{"compound": "monoclinic hafnia", "space_group": "P21/c, no. 14", "system": "F–Ca complex (F_O–Ca_Hf), charge -1, on the O site with 3 Hf at 2.04 to 2.14 Å, atom: F with 2 Hf at 2.09 to 2.21 Å, 1 Ca at 2.24 Å and 2 O at 2.47 to 2.62 Å, part of the defect", "method": "r2SCAN ΔSCF", "remark": "such values missed their lab check, which had only other elements", "F 1s XPS chemical shift vs. F on the O site (q = +1) [eV]": -0.81, "initial-state F 1s binding-energy shift with respect to the F_O defect with charge +1 [eV]": -0.91, "final-state component of the F 1s CLS (vs. F_O with q = +1) [eV]": 0.10}